Calculated properties

Task: estimate the GLLB-SC result for a two-dimensional structure of Mo<sub>2</sub>S<sub>3</sub>Te.
Answer: hole mass (harmonic mean over directions) 1.514 m_e

Q: What does PBEsol+U give for SrCdZnAs<sub>2</sub> (P3m1)?
A: The lowest optical phonon at the zone centre (negative if imaginary) is 59.39 cm⁻¹.